According to PET-OMAD-S (machine-learned potential), LaMg4Ge3 (#123) has a volume of 22 Å³/atom.

According to r2SCAN, Tl2MnCl5Br (#107) has a volume of 27 Å³/atom.